crystal & space group & case & method & E$_{form}$ [eV] \\
\hline
YbAl2Ge2 & P-3m1 & neutral Al interstitial, 30-atom cell, from the pure elements & DFT-PBEsol & 1.3 \\